Calculated properties

RhCu₂Al (F4̄3m)
functional: DFT (r2SCAN)
ρ: 8.479 g/cm^3
average nearest-neighbor distance ⟨dNN⟩: 2.538 Å
length of lattice vector a: 5.861 Å
average of the 8 shortest interatomic distances from the Rh site: 2.538 Å

BaPdO₃ (P6₃/mmc)
functional: DFT (r2SCAN)
ρ: 6.541 g/cm^3
average nearest-neighbor distance ⟨dNN⟩: 2.182 Å
length of lattice vector a: 5.704 Å
unit-cell parameter c: 5.257 Å
minimum distance from Pd to any other atom: 2.013 Å

NbTiN (P31m), same cell size and shape as NbVN
functional: optB88-vdW
DOS within ~0.2 eV of EF: 0.452 states/eV per atom

ZnAsI (Cmcm)
functional: rVV10
K0: 27 GPa

MgCd₃SeTe₃ (R3m)
functional: DFT (LDA)
remark: doubtful: it includes the strain energy of another functional's geometry
ΔEf: -0.52 eV atom⁻¹

K₃AuSeS (R3c)
functional: WC
directionally averaged hole effective mass (harmonic mean): 2.753 m_0

ordered Mg₀.₅Zn₀.₅Se (P3m1)
functional: DFT-PBEsol
ΔEf: -0.92 eV atom⁻¹

SnGeSeTe (R3m), biaxial ε∥ = +1.5%, (0001) plane
functional: DFT-PBEsol
computed minimum vertical band gap: 0.229 eV